Computed values

r2SCAN+rVV10 gives YICl (#12) a b-axis hole mass m$_h$,b of 1.3 m0, a hole effective mass along a direction 23° from [101] of 3.6 m0 and a hole effective mass along a direction 19° from [10−1] of 28 m0.

r2SCAN gives Sc$_4$Sb$_3$ (#12) an electronic density of states N(E$_F$) with SO coupling of 0.59 per eV per atom.

HSE06 gives Ba$_2$Mg$_2$MnF$_{10}$ (#12) a largest sphere-integrated Mn moment magnitude of 4.20 μ_B.

r2SCAN gives SrPd2GeSi (P4/nmm) an average Bader volume per Sr atom of 17.6 Å³, an average Bader volume per Pd atom of 21.4 Å³, an average Bader volume per Ge atom of 18.8 Å³ and an average Bader volume per Si atom of 16.5 Å³.

r2SCAN predicts that ErAu$_2$ (#139) has an unscreened intraband plasma energy of 5.14 eV, a minimum principal-axis bare plasma energy ħω_p,min of 5.08 eV, a position of the lowest plasmon resonance of 11.23 eV, a solar absorptance α$_s$ (opaque) of 47 %, a light transmittance τ$_v$ of a 10 nm layer of 24 % and a width of the energy range where the principal components of Re ε differ in sign of 0.00 eV.

r2SCAN gives Cu$_2$ZrGa (#194) a modulus of rigidity of 64.8 GPa, a Young's modulus of 169 GPa, a Poisson's ratio (μ) of 0.30, a mass density of 7.91 g/cm³, a bulk modulus B of 141 GPa and a universal elastic anisotropy (A$_U$) of 0.01.

r2SCAN predicts that HfNb3 (Cmcm) has a mean Bader charge on hafnium atoms of 0.67 e and a mean Bader charge on niobium atoms of -0.22 e.

r2SCAN+rVV10 gives FrBaTaS$_4$ (#11) an E$_f$ of -1.72 eV per atom.

r2SCAN gives Sc3Ir4Zn (R-3m) a real relative permittivity (n² − k²) at 633 nm of -5.1 and an ε$_2$ at 633 nm of 16.

r2SCAN gives NaEuGa₄ (P-6m2, hexagonal) a Ga 4p orbital occupancy per atom of 2.1 and a mean energy of the filled gallium 4p states measured from the Fermi level of -2.41 eV.

r2SCAN+rVV10 predicts that RbSrBeCl5 (C2/c) has an E$_f$ of -2.28 eV per atom.

GW (G₀W₀@r2SCAN) predicts that Ag$_3$NbTe$_4$ (#215) has a calculated min. direct gap of 2.21 eV, a spectral weight of the quasiparticle peak at the VBM of 0.77, a quasi-particle pole strength at the conduction band bottom of 0.74, a calculated SOC-corrected band gap of 1.73 eV and a calculated minimum vertical band gap in the presence of SOC of 2.19 eV.